First-principles data

formula  symmetry  system  method  remark  result
C₃H₅AuClN  P2₁/m  -  r²SCAN+rVV10  doubtful: it includes the strain energy of another functional's geometry  energy of formation -0.13 eV per atom
titanium platinum telluride (TiPtTe₄)  P2/m  at a pressure of 1.5 GPa  r²SCAN+D3(BJ)  -  density of states within about 0.2 eV of the Fermi level 0.517 states/eV per atom
TiCo6Ge6  P6/mmm  -1% uniaxial strain along [11-20]  MACE-MPA-0 (machine-learned potential)  -  energy relative to the unstrained cell 0.979 meV/atom; uniaxial stress, positive in tension -2.389 GPa
ScAgNiGa  P-3m1  -  hybrid DFT (HSE06)  -  density of states within about 0.2 eV of the Fermi level 0.346 states/eV per atom
CsGeSb  P6₃mc  in the unit cell of CsSnSb  MACE-MPA-0 (machine-learned potential)  -  bulk modulus 7 GPa
copper chromium oxide (CuCrO₂)  P6₃/mmc  -  DFT (LDA)  -  net moment 0.75 μB per atom
cerium copper oxide (CeCuO₃)  R3̄c  -  MS-B86bl  doubtful: it includes the strain energy of another functional's geometry  energy of formation -1.97 eV per atom
magnesium zinc sulfide (Mg₄ZnS₅)  R3̄m  -  PET-MAD-S 1.6 (machine-learned potential)  -  lowest optical phonon at the zone centre (negative if imaginary) 74.37 cm⁻¹
Co₃CuAl₃ intermetallic  R3m  -  DFT (r2SCAN)  -  net moment 0.77 μB per atom
Mo₃Ru₂Ni intermetallic  P6̄m2  -  DFT-PBEsol  -  elastic constant C33 503.2 GPa; elastic constant C44 114.7 GPa; Poisson's ratio (Hill average) 0.323; longitudinal speed of sound in a polycrystal 6.305 km/s; transverse speed of sound in a polycrystal 3.223 km/s; elastic Debye temperature 447.3 K
Nb2WRu4Co  C2/m  -  PET-OMat-S (machine-learned potential)  -  energy of formation -0.02 eV per atom
full-Heusler SnCo₂Zr  -  -  HSEsol  -  largest spin moment on one atom 1.399 μB
chromium nickel silicide (CrNi₆Si)  P4/mmm  -  DFT-PBEsol  -  density 8.540 g/cm³; mean distance to the nearest neighbour 2.454 Å; lattice constant a 3.478 Å; lattice constant c 6.947 Å; mean distance from the Si site to its 12 nearest neighbours 2.454 Å
GeIBr₂  C2/m  at a pressure of 3 GPa  PET-OMAD-S+D3(BJ) (machine-learned potential)  -  volume 28.7 Å³ per atom
CuAuSn intermetallic  I4/mmm  -  DFT (r2SCAN)  -  lattice constant a 4.119 Å; lattice constant c 12.81 Å; density 11.59 g/cm³; mean distance to the nearest neighbour 2.687 Å
Cu₆SiGe  Pmm2  -1% [100] uniaxial strain  MACE-MPA-0 (machine-learned potential)  -  energy relative to the unstrained cell 0.464 meV/atom; uniaxial stress, positive in tension -1.195 GPa
S₈O  Pca2₁  at a pressure of 2 GPa  DFT (LDA)  -  calculated band gap 1.95 eV
PtSn₂S₄Se₂  C2/m  -  r²SCAN+D3(BJ)  -  hole mass (harmonic mean over directions) 0.489 m_e
AgCu₃Al₃ intermetallic  R3m  -  MACE-MPA-0 (machine-learned potential)  -  lowest optical phonon at the zone centre (negative if imaginary) 47.74 cm⁻¹
Sc₃Se₂S₂  C2/m  +2% uniaxial deformation along [010], cell otherwise fixed  DFT (r2SCAN)  -  density of states within about 0.2 eV of the Fermi level 0.439 states/eV per atom; energy relative to the unstrained cell 3.220 meV/atom; uniaxial stress, positive in tension 2.408 GPa
Ga₂In₅P₅As₂  Imm2  -  DFT-PBEsol  -  calculated smallest direct gap 0.309 eV
Fe₂BaAs₄O₁₄  C2/c  -  MACE-MPA-0 (machine-learned potential)  not the ground state; without LO-TO splitting  top optical phonon 924 cm⁻¹
SrO2  C2/c  +2.25% shear strain between [010] and [001]  hybrid DFT (HSE06)  -  calculated band gap 5.06 eV
trirutile Bi₂MgO₆  -  -  DFT (r2SCAN)  -  volume 12.8 Å³ per atom